{"formula": "Pr2Ni7", "sg": "R-3m", "xc": "r2SCAN", "remark": "metallic, and in good metals electrons carry most of the heat", "bulk-to-shear modulus ratio": 2.58, "speed of longitudinal sound waves [km/s]": 4.86, "transverse wave speed cT [km/s]": 2.46, "average sound velocity [km/s]": 2.76, "TD [K]": 336, "theoretical minimum κL [W/(m K)]": 0.91}
{"formula": "monoclinic Zr2VS4", "sg": "C2/m, no. 12", "xc": "r2SCAN", "magnetic moment [μB/atom]": 0.0}
{"formula": "monoclinic Tl2VHCl6", "sg": "P2_1/c, no. 14", "xc": "r²SCAN+U+rVV10", "on-site magnetic moment m_V [Bohr magnetons]": 1.76}
{"formula": "orthorhombic YGa6Al5", "sg": "Cmmm, no. 65", "xc": "r2SCAN", "volume-normalized absorption cross section of a small nanosphere in water (400–700 nm) [μm²/μm³]": 4.8, "volume-normalized absorption cross section of a small nanosphere in water (700–1350 nm) [μm²/μm³]": 1.4}